* Cu-exchanged B-FER zeolite with 0 Ge: r²SCAN-D4 binding energy of N2 82.2 kJ mol⁻¹, binding energy of CO2 46.9 kJ mol⁻¹, theoretical density 1.99 g/cm³, pore-limiting diameter (PLD) 3.3 Å